First-principles data

a free-standing (111) film of 5 cation layers cut from monoclinic (P21/c) HfO2, with 6 H2O taken up on each face per 49 Å² cell / LDA on r2SCAN+rVV10 geometries (remark: not checked against measurements; some molecules are loosely bound and turn easily; sensitive to the arrangement of H) / absolute difference in E_vac between the top and bottom surfaces: 0.01 eV
free-standing (100) slab of tetragonal (P42/nmc) ZrO2 with 8 cation layers, indexed with a = 3.6 Å, b = 3.6 Å, c = 5.2 Å, coverage of 3 HCl per 37 Å² on each surface / PBEsol on r2SCAN+rVV10 geometries (remark: not checked against measurements; some molecules are loosely bound and turn easily; sensitive to the arrangement of H) / absolute difference in E_vac between the top and bottom surfaces: 0.00 eV
slab model of the monoclinic Hf0.5Zr0.5O2 (-101) surface (P21/c, free-standing, 8 cation layers), hafnium and zirconium occupying alternate planes, 1 H2O added to each face of the 35 Å² cell / r2SCAN on r2SCAN+rVV10 geometries (remark: not checked against measurements; sensitive to the arrangement of H) / absolute difference in E_vac between the top and bottom surfaces: 0.00 eV